First-principles data

Compound	Case	Theory	Remark	ΔG‡(25 °C, largest rise from reactants or any earlier minimum) [kJ/mol]
O-attack of NH2OH on the Si–N bond of Si(NH2)2(OH)–NHSiH3 (Si3N4 cluster model) in aqueous solution, cleaving that bond	3 additional explicit water molecules, 1 M etchant, associative mechanism, second alternative to the lowest pathway found	ωB97M-V/C-PCM//B3LYP-D4	this method missed its lab check; rough, as a constrained structure stands in for a saddle; ωB97M-V's Si-N barriers are far below those from measured etch rates	76.9
wet-etch step in which H2O2 cleaves the In-N bond of InF2(H2O)-NHIn(OH)2(H2O), a cluster representing InN, in water without breaking its own O-O bond	3 addl. explicit H2O, 1 M etchant, alt. path (not lowest found), ligand association at the metal first	ωB97M-V/SMD//B3LYP-D4	this method missed its lab check; the metal has fewer neighbors than in many solids, so may react far more easily than its film; the metal may hold too few waters; ωB97M-V's barriers on metals are below measured ones; forms with a further bridge, which can be much lower, were left out	72.7
Si-O scission by HF2⁻(aq) in SiF3-OSn(OH)3 (Sn silicate cluster)	3 additional explicit water molecules, 1 M etchant, associative mechanism, second alternative to the lowest pathway found	PBE0-D3(BJ)/SMD//B3LYP-D4	this method missed its lab check; the metal has fewer neighbors than in many solids, so may react far more easily than its film; the metal may hold too few waters; forms with a further bridge, which can be much lower, were left out	41.3
the aqueous cleavage of the Si-N bond of SiF3-N(SiH3)2 (a cluster model of silicon nitride) by water	4 further explicit waters, in pure water, an alternative to the lowest path found, associative path	LC-ωPBE-D3(BJ)/SMD//B3LYP-D4	this method missed its lab check; ωB97M-V's Si-N barriers are far below those from measured etch rates	36.9